| formula | symmetry | system | method | remark | result |
|---|---|---|---|---|---|
| NbRuP | F-43m | - | OFR2 | - | E_form -0.6 eV/atom |
| Ag2HfWO6 | R-3 | - | PBEsol | - | bulk modulus B 187 GPa |
| elpasolite Cs2KInF6 | Fm-3m | - | PBEsol | without LO-TO splitting | highest Γ-point phonon frequency 491 cm-1 |
| Ba2ZrPtO6 | Fm-3m | - | PBEsol | without LO-TO splitting | highest Γ-point phonon frequency 784 cm-1 |
| SrAg5 | F-43m | at 1.5 GPa | OFR2 | - | density of states within about 0.2 eV of the Fermi energy 0.500 states/eV per atom |
| HgZn2Sn2Te5 | Imm2 | - | PET-OMAD-S (machine-learned potential) | - | E_form -0.2 eV/atom |
| BiInF6 | R-3 | - | PET-MAD-S 1.6 (machine-learned potential) | doubtful: it relaxed to a cell whose proportions differ from the given one's by over 8% | cell volume per atom 16 A^3/atom |
| Pt2AgCu | P4mm | - | PET-OMAD-S (machine-learned potential) | - | C44 71.60 GPa; Poisson's ratio ν_H in the Hill approximation 0.346; isotropic aggregate V_P 4.110 km s⁻¹; polycrystalline transverse sound velocity 1.995 km s⁻¹; Θ_D (elastic) 274.0 K |